Simulation summary

Calculations on one Mg-for-Si substitution 4.4 Å deep in tetragonal WSi$_2$(112) with Si termination with rev-vdW-DF2 (remark: this method missed its lab check on pure metals) yield a formation energy of substitutional Mg on the Si site (referenced to the elemental solids) of 1.42 eV. With LDA, we obtain for a 4-layer stack of MoSi2N4 in AbBcBbA BcCaCcB AbBcBbA BcCaCcB stacking (sites lettered from the bottom, anions in capitals) (remark: not checked against measurements) a mean electrostatic potential at the atomic positions in layer 2 referenced to that in layer 1 (bottom layer counted first) of 133.5 mV, a mean electrostatic potential at the atomic positions in layer 3 referenced to that in layer 2 (bottom layer counted first) of -129.5 mV and a mean electrostatic potential at the atomic positions in layer 4 referenced to that in layer 3 (bottom layer counted first) of 127.8 mV. With r2SCAN ΔSCF on r2SCAN+rVV10 geometries, we obtain for an N atom (bonded to O, and to 3 Ir of the surface) of intact adsorbed NO on bare Ir(111) (coverage 0.98 per nm²) a binding energy of the N 1s photoemission line (zero at the Fermi level, calibrated using one measured line) of 400.53 eV. Calculations on ZnO (space group P63mc) doped with 1.2×10²¹ cm⁻³ La (2.78% of the Zn sublattice) (periodic array of neutral dopants, at the undoped r2SCAN lattice, no spin-orbit coupling) with r²SCAN (remark: not checked against measurements) yield an electron–dopant coupling strength (RMS matrix element × cell volume, Δk = 0.60 Å⁻¹, 1.05 eV from the CB edge) of 46 eV Å³. Calculations on Cl segregant at the O-terminated Cu(111)/SiO$_2$(0001) coincidence interface (SiO$_2$ as α-quartz) (one solute atom per 0.66 nm², matched at 4:1 surface cells, rotated by 0°, SiO2 strained by 2.8% and 2.8%) with PBEsol (remark: the same calculation in r2SCAN missed its lab check; an idealized interface, with no sites tried inside the SiO2; the conductor would break within itself first; the bare oxygen-rich face may have a lower form) yield an effect of solute on work of separation, per solute atom, Rice-Wang (positive = cohesion-enhancing, negative = embrittling), Cu-side fracture surface carrying the solute of -2.79 eV. With LAK on r2SCAN geometries, we obtain for an O atom (bonded to 3 In and 1 Zn; 3.16 Å from the defect) at interstitial H (charge -1; as a hydroxyl; nearest metals Zn at 2.3 Å, In at 2.5 Å, In at 2.6 Å, In at 3.0 Å and Ga at 3.5 Å) in low-density non-crystalline InGaZnO$_4$ (mass density 5.53 g/cm³) (remark: such values missed their lab check; a learned potential made the glass; metals trap two of the electrons, and in HSE06 such forms are almost never as stable as charge +1; includes a lasting rearrangement of the glass) a nuclear quadrupole coupling constant C_Q of ¹⁷O of 1.85 MHz. Calculations on trimethylgallium adsorbed on a full inhibitor layer of (dimethylamino)trimethylsilane (bound by SiMe3(NMe2) → SiC5H14N* + ½ H2; 2.0 per nm²) on clean Mo(110) (1.54 nm² cell, gas at 10 Pa) with transition-state theory on optB88-vdW//r2SCAN+rVV10 (remark: not checked against measurements; it binds more strongly between the inhibitors; rates may be too high at low temperature; with estimated vibrations) yield a log10 of the fractional coverage of physisorbed or chemisorbed intact molecules in equilibrium with the gas at 250 °C, not counting reactions of -7.9. Calculations on SiHCl3 adsorbed on Si$_{0.5}$Ge$_{0.5}$(100)-(2×1) slab with one Cl adsorbed on each atom of the surface dimers (1.22 nm² cell, gas at 10 Pa) with transition-state theory on HSE06-D3(BJ)//r2SCAN+rVV10 (remark: not checked against measurements; one random arrangement of the alloy) yield a log10 of the fractional coverage of physisorbed or chemisorbed intact molecules in equilibrium with the gas at 250 °C, not counting reactions of -9.2. Calculations on the reaction Si-O + HCl → Si-Cl + H-O of one molecule with one Si-O bond in amorphous SiO2 (mean over 3 typical bonds) with r2SCAN+rVV10 (remark: this method missed its lab check on reaction energies; a learned potential made the glass; at some sites the attacked bond doesn't fully break) yield an E(product) − E(empty glass) − E(free molecule) of 1.13 eV. Calculations on the reaction Si-O + HF → Si-F + H-O of one molecule with one Si-O bond in glassy Si$_2$N$_2$O (at one 1.63 Å bond picked for a low transition state, with the attacked Si bonded to 3 O and 1 N, and the leaving O to 2 Si at an angle of 122° to the bond) with PBE0-D3(BJ) on r2SCAN+rVV10 geometries (remark: a learned potential made the glass; the attacked bond doesn't fully break) yield a theoretical Γ-point band gap of the cell at the transition state of 5.90 eV and a theoretical product-state energy gap of the cell at the Gamma point of 5.88 eV. Calculations on S on O's site at the I2 stacking fault on (0001) in ZnO (P63mc) (charge 0) with PBEsol on r2SCAN geometries (remark: not checked against measurements) yield an E$_{seg}$ at the site nearest the fault plane, negative for binding of -0.075 eV. With PBEsol, we obtain for the bcc W(110)/W(110) interface with 7 × 10¹⁴ N atoms/cm² between the two sides (listed from the bottom up, close-packed rows parallel) (remark: the same calculation in r2SCAN missed its lab check; an idealized interface) a work of separation along the weakest cleavage plane of 4.57 J/m^2. With PBE0-D3(BJ)//ωB97X-D3(BJ), we obtain for the gas-phase dissociation [AlMe2Cl]2 → AlMe2Cl + AlMe2Cl (remark: not checked against measurements) a BDE at 0 K of 1.35 eV. Calculations on gaseous Ru(CO)5 (name: pentacarbonylruthenium) with binary-encounter-Bethe (BEB) theory on Hartree-Fock orbitals with an ωB97M-V threshold (remark: not checked against measurements; Hartree-Fock's electronic state may differ from DFT's) yield a total electron-impact ionization cross section at 70 eV of 16.7 Å², a total electron-impact ionization cross section at 100 eV of 17.2 Å², a total electron-impact ionization cross section at 200 eV of 14.9 Å², a total electron-impact ionization cross section at 500 eV of 9.35 Å² and a total electron-impact ionization cross section at 1000 eV of 5.83 Å². Calculations on one Cl atom replacing one O atom in amorphous In-Ga-Zn oxide (In:Ga:Zn atomic ratio 5:1:3) (charge +1, as a chloride ion, with Cl bonded to Zn at 2.26 Å, Ga at 2.31 Å, In at 2.75 Å) with r²SCAN (remark: a learned potential made the glass) yield a largest harmonic vibrational wavenumber with only the defect atoms free to move of 336 cm⁻¹ and a net charge on that Cl (Bader partitioning) of -0.66 e. With PBE0-D3(BJ)//ωB97X-D3(BJ), we obtain for gas-phase SbFBr fragmenting into SbF and atomic bromine (remark: not checked against measurements) a BDE at 0 K of 2.85 eV.